Calculated properties

ωB97M-V/SMD//B3LYP-D4 with no outer waters gives [Cu(C10H12N2O8)]2- (solvent: water) (distorted octahedral, doublet, ligand bound by 2 amine N and 4 carboxyl O; ligand, in any protonation state: ethylenediaminetetraacetate) a lowest copper–carboxyl oxygen Wiberg bond order of 0.14, a maximum Cu–O(carboxyl) Wiberg bond index (WBI) of 0.22 and a Cu–ligand Wiberg bond order (amine N donor) of 0.08.
ωB97M-V/SMD//B3LYP-D4 with no outer waters gives [Cu(C6H6NO6)(H2O)]2- (solvent: water) (roughly tetrahedral, singlet, ligand bound by 1 amine N and 2 carboxyl O; ligand, in any protonation state: nitrilotriacetate) a lowest copper–carboxyl oxygen Wiberg bond order of 0.10, a maximum Cu–O(carboxyl) Wiberg bond index (WBI) of 0.16, a Cu–ligand Wiberg bond order (amine N donor) of 0.06 and a Cu–O(H2O) WBI of 0.14.
ωB97M-V/SMD//B3LYP-D4 with no outer waters predicts that aqueous [Cu(C3H2O4)(OH)]²⁻ (T-shaped, singlet, ligand bound by 2 carboxyl O; ligand, in any protonation state: malonate) has a lowest copper–carboxyl oxygen Wiberg bond order of 0.04, a maximum Cu–O(carboxyl) Wiberg bond index (WBI) of 0.21 and a Cu-OH bond order (Wiberg) of 0.29.